Simulation summary

1. zircon-type HfSiO4, Ga-for-Hf substitution (GaHf): DFT-r2SCAN distance from the Ga atom to its nearest neighbour, O (charge -3) 2.29 Å, displacement of the Ga atom from the lattice site (charge -3) 0.00 Å